When monoclinic C2H6Mg [P2_1/c] is calculated with r2SCAN+D3(BJ), the volume is 8 Å³/atom.

When monoclinic ScAu6Zn [Cm] is calculated with HSE12s, the density of states within about 0.4 eV of the Fermi level is 0.346 states/eV per atom.

When trigonal Ti2Pt3S4Se6 [P3m1] (under 2 GPa pressure) is calculated with r2SCAN+D3(BJ), the volume is 20 Å³/atom.

When trigonal RuAg2Cu3 [P3m1] is calculated with r2SCAN (remark: doubtful), the largest spin moment on one atom is 1.066 μB.

We ran rVV10 on triclinic C10H12N2O4 [P-1] and found that its hole mass (harmonic mean over directions) is 1.869 m_e.

When tetragonal NaBeBi [P4/nmm] is calculated with HSE06, the volume is 23 Å³/atom.

When hexagonal BaCo2Ge [P6_3/mmc] (under 6 GPa pressure) is calculated with PBEsol, the volume is 19 Å³/atom.

We ran HSE06 on Sr6SnSiNF [F-43m] and found that its lowest optical phonon at the zone centre (negative if imaginary) is -37.70 cm⁻¹.